NiGe$_2$ [I4/mcm] by MS1 → density of states within about 0.2 eV of the Fermi level 0.450 states/eV per atom
Mo$_2$CuAl [I4/mmm] by DFT-PBEsol → density of states within about 0.2 eV of the Fermi level 0.544 states/eV per atom, mean Fermi velocity 5.274 10⁵ m/s, Drude plasma energy (mean over directions) 5.944 eV, Drude plasma energy (in the basal plane) 6.583 eV, Drude plasma energy (along c) 4.396 eV, resistivity times mean free path, ρλ (mean over directions) 8.708 10⁻¹⁶ Ω m²